formula	system	functional	HOMO energy [eV]	energy of the lowest unoccupied molecular orbital (which may be diffuse) [eV]	continuum solvation free energy ΔG_solv [kJ mol⁻¹]	μ (center-of-mass origin) [D]
[Hf(C₂H₅O₂)(OH)₅]²⁻(aq)	octahedral, singlet, ligand bound by 1 alcohol O, protonated at alcohol O; ligand, in any protonation state: ethylene glycol	ωB97M-V/SMD//B3LYP-D4 with no outer waters	-9.162	0.900	-859.2	2.62